Ga<sub>2</sub>AlP<sub>2</sub>As in P3m1, No. 156 | HSE06@PBE | calculated band gap 2.16 eV
HfMoSi<sub>2</sub>C<sub>4</sub> in P3m1, No. 156, -3% biaxial strain in the (0001) plane, other dimensions held | DFT-PBE | elastic strain energy 32.66 meV per atom | average of the two in-plane principal stresses (tension taken as positive) -14.81 GPa
P<sub>2</sub>FeGaO<sub>6</sub> in R3m, No. 160 | revPBE (remark: doubtful: it includes the strain energy of another functional's geometry) | E<sub>f</sub> -1.28 eV per atom
CdZnTe<sub>2</sub> in P3m1, No. 156, -0.75% biaxial strain in the (0001) plane | HSE06@PBE | calculated direct gap E<sub>g</sub>,dir 1.357 eV